Formula  Space group  Method  Cell volume per atom [Å3/atom]
tetragonal Zn2Mg4Ca  P42/mnm  r²SCAN  22.3
BiCuF6  C2/m  r²SCAN+U+rVV10  12.2